| Crystal | System | Method | Remark | +3/+2 CTL referenced to the 4H-SiC VBM [eV] |
|---|---|---|---|---|
| O on C's site with added H near the interface of nitrided SiO2 on the polar faces of 4H-SiC | 4H-SiC (0001) Si-face/SiO2 after nitridation, interface 1, 3.3 Å into the 4H-SiC | r2SCAN | one site in one model; a metastable level in HSE06; the same calculation in HSE06 missed its lab check | 1.11 |